Computed values

glassy Ga24Ge34Se42; r2SCAN+rVV10 (remark: a learned potential made the glass); high-frequency relative permittivity (ε∞): 11.8; static dielectric constant: 17.9
glassy Hf0.56Al0.35Si0.09OxNy (N/(N+O) = 0.3); r2SCAN+rVV10 (remark: a learned potential made the glass); high-frequency relative permittivity (ε∞): 4.50; static dielectric constant: 17.2
glassy Ge0.2Se0.8; r2SCAN+rVV10 (remark: a learned potential made the glass); high-frequency relative permittivity (ε∞): 6.38; static dielectric constant: 7.92
amorphous In67Ga14Zn11Al8 oxide; r2SCAN+rVV10 (remark: a learned potential made the glass); high-frequency relative permittivity (ε∞): 4.23; static dielectric constant: 15.3
amorphous Si39Bi33Pb28 oxide; r2SCAN+rVV10 (remark: a learned potential made the glass); high-frequency relative permittivity (ε∞): 3.89; static dielectric constant: 17.3
amorphous Pb10Te90 oxide; r2SCAN+rVV10 (remark: a learned potential made the glass); high-frequency relative permittivity (ε∞): 4.62; static dielectric constant: 25.6
glassy Mg0.35Si0.3B0.27Al0.08OxNy (N/(N+O) = 0.2); r2SCAN+rVV10 (remark: a learned potential made the glass); high-frequency relative permittivity (ε∞): 2.70; static dielectric constant: 6.77
glassy SiO2-ZnO-Al2O3 (19.6 mol% ZnO and 8.7 mol% Al2O3, balance SiO2); r2SCAN+rVV10 (remark: a learned potential made the glass); high-frequency relative permittivity (ε∞): 2.44; static dielectric constant: 5.60
glassy Ge32Se68; r2SCAN+rVV10 (remark: a learned potential made the glass); high-frequency relative permittivity (ε∞): 6.19; static dielectric constant: 8.85
amorphous Zr77Zn13Nb5Te5 oxide; r2SCAN+rVV10 (remark: a learned potential made the glass); high-frequency relative permittivity (ε∞): 4.62; static dielectric constant: 23.4
glassy SiO2-Al2O3-MgO (27.2 mol% MgO and 18.3 mol% Al2O3, balance SiO2); r2SCAN+rVV10 (remark: a learned potential made the glass); high-frequency relative permittivity (ε∞): 2.49; static dielectric constant: 6.54
glassy In2O3/SiO2-doped ZnO (17 mol% In2O3 and 5.8 mol% SiO2); r2SCAN+rVV10 (remark: a learned potential made the glass); high-frequency relative permittivity (ε∞): 4.28; static dielectric constant: 14.0
glassy Ge10S10Sb28Se52; r2SCAN+rVV10 (remark: a learned potential made the glass); high-frequency relative permittivity (ε∞): 8.20; static dielectric constant: 17.9
amorphous Ge32P12S38Te18; r2SCAN+rVV10 (remark: a learned potential made the glass); high-frequency relative permittivity (ε∞): 8.92; static dielectric constant: 13.6
glassy La0.56Al0.44OxNy (N/(N+O) = 0.3); r2SCAN+rVV10 (remark: a learned potential made the glass); high-frequency relative permittivity (ε∞): 4.44; static dielectric constant: 22.7
glassy Bi2O3-PbO-Ta2O5 (39.8 mol% Bi2O3 and 10.5 mol% Ta2O5, balance PbO); r2SCAN+rVV10 (remark: a learned potential made the glass); high-frequency relative permittivity (ε∞): 5.00; static dielectric constant: 25.8
glassy Si0.78P0.12La0.1O2.01; r2SCAN+rVV10 (remark: a learned potential made the glass); high-frequency relative permittivity (ε∞): 2.32; static dielectric constant: 5.13
glassy Zr0.34La0.31Mg0.24Hf0.11OxNy (N/(N+O) = 0.12); r2SCAN+rVV10 (remark: a learned potential made the glass); high-frequency relative permittivity (ε∞): 4.50; static dielectric constant: 22.3
glassy Hf0.78Y0.22OxNy (N/(N+O) = 0.33); r2SCAN+rVV10 (remark: a learned potential made the glass); high-frequency relative permittivity (ε∞): 5.31; static dielectric constant: 24.0
glassy Ge40Se52Te8; r2SCAN+rVV10 (remark: a learned potential made the glass); high-frequency relative permittivity (ε∞): 8.72; static dielectric constant: 15.3
amorphous Hf72Sr28 oxynitride with 18% N; r2SCAN+rVV10 (remark: a learned potential made the glass); high-frequency relative permittivity (ε∞): 4.33; static dielectric constant: 18.7
glassy Ge35Sb14Se29Te22; r2SCAN+rVV10 (remark: a learned potential made the glass); high-frequency relative permittivity (ε∞): 15.3; static dielectric constant: 32.8
amorphous Nb48Hf30Ta14Ti8 oxide; r2SCAN+rVV10 (remark: a learned potential made the glass); high-frequency relative permittivity (ε∞): 4.40; static dielectric constant: 21.3
glassy Hf0.85Ta0.09Si0.06O2.045; r2SCAN+rVV10 (remark: a learned potential made the glass); high-frequency relative permittivity (ε∞): 4.34; static dielectric constant: 20.4